monoclinic WO3 (tungsten trioxide) (P21/c, No. 14), platinum substituting for tungsten (Pt(W)) | hybrid DFT (HSE06) (remark: this charge state isn't settled) | r_min(Pt–O), charge state q = +4 1.89 angstrom | distance of the Pt atom from the lattice site, charge +4 0.44 angstrom | r_min(Pt–O), charge state q = +1 1.90 angstrom | distance of the Pt atom from the lattice site, charge +1 0.22 angstrom | r_min(Pt–O), charge state q = 0 1.89 angstrom | distance of the Pt atom from the lattice site, charge 0 0.26 angstrom